r2SCAN+U predicts that Mn1 O12 Ti1 V4 [#5] has a modulus of rigidity of 32.9 GPa, a Young's modulus E of 81.6 GPa, a Poisson's ratio (μ) of 0.24, a D_calc of 3.33 g/cm3, a hydrostatic bulk modulus of 48.4 GPa and a universal anisotropy index A^U of 1.1.

r2SCAN predicts that Sc2Zn3Al3 [Pmmm] has a modulus of rigidity of 65.9 GPa, a Young's modulus E of 159 GPa, a Poisson's ratio (μ) of 0.20, a D_calc of 4.57 g/cm3, a hydrostatic bulk modulus of 89.0 GPa and a universal anisotropy index A^U of 0.23.

r2SCAN predicts that Fe4 Sb1 Zr1 [#216] has a modulus of rigidity of 73.3 GPa, a Young's modulus E of 190 GPa, a Poisson's ratio (μ) of 0.29, a D_calc of 8.18 g/cm3, a hydrostatic bulk modulus of 152 GPa and a universal anisotropy index A^U of 0.21.

r2SCAN+rVV10 predicts that Ba7Fe6S14 [C2/c] has a modulus of rigidity of 17.8 GPa, a Young's modulus E of 47.1 GPa, a Poisson's ratio (μ) of 0.32, a D_calc of 4.25 g/cm3, a hydrostatic bulk modulus of 43.9 GPa and a universal anisotropy index A^U of 0.40.

r2SCAN predicts that CaMg6ZnO8 [P4/mmm] has a modulus of rigidity of 113 GPa, a Young's modulus E of 275 GPa, a Poisson's ratio (μ) of 0.21, a D_calc of 3.93 g/cm3, a hydrostatic bulk modulus of 159 GPa and a universal anisotropy index A^U of 0.10.

r2SCAN+rVV10 predicts that WSe2 [P-6m2] has a modulus of rigidity of 30.8 GPa, a Young's modulus E of 76.7 GPa, a Poisson's ratio (μ) of 0.25, a D_calc of 9.07 g/cm3, a hydrostatic bulk modulus of 35.4 GPa and a universal anisotropy index A^U of 8.4. When WSe2 (P63/mmc) is measured, the Young's modulus is 258.6 GPa (monolayer), the density is 9.2 g/cm³ and the bulk modulus is 72 GPa.

r2SCAN predicts that Sc2 Zr1 [#12] has a modulus of rigidity of 39.3 GPa, a Young's modulus E of 98.6 GPa, a Poisson's ratio (μ) of 0.25, a D_calc of 4.13 g/cm3, a hydrostatic bulk modulus of 66.9 GPa and a universal anisotropy index A^U of 0.02.

r2SCAN+rVV10 gives Ba1 F1 Mg1 Sb1 [#129] a modulus of rigidity of 26.8 GPa, a Young's modulus E of 66.9 GPa, a Poisson's ratio (μ) of 0.25, a D_calc of 4.90 g/cm3, a hydrostatic bulk modulus of 43.1 GPa and a universal anisotropy index A^U of 0.81.

r2SCAN gives Al3 Ga3 Ta2 [#115] a modulus of rigidity of 108 GPa, a Young's modulus E of 259 GPa, a Poisson's ratio (μ) of 0.20, a D_calc of 8.69 g/cm3, a hydrostatic bulk modulus of 145 GPa and a universal anisotropy index A^U of 0.23.

r2SCAN gives Al2 Ba3 Sn2 [#71] a modulus of rigidity of 21.9 GPa, a Young's modulus E of 53.9 GPa, a Poisson's ratio (μ) of 0.23, a D_calc of 4.62 g/cm3, a hydrostatic bulk modulus of 33.2 GPa and a universal anisotropy index A^U of 0.35.

r2SCAN predicts that Mn2 Pd1 Pt9 [#123] has a modulus of rigidity of 84.3 GPa, a Young's modulus E of 226 GPa, a Poisson's ratio (μ) of 0.34, a D_calc of 18.2 g/cm3, a hydrostatic bulk modulus of 233 GPa and a universal anisotropy index A^U of 0.33.

r2SCAN predicts that Sr5VN5 [Pbcm] has a modulus of rigidity of 42.6 GPa, a Young's modulus E of 109 GPa, a Poisson's ratio (μ) of 0.28, a D_calc of 4.66 g/cm3, a hydrostatic bulk modulus of 82.4 GPa and a universal anisotropy index A^U of 0.06.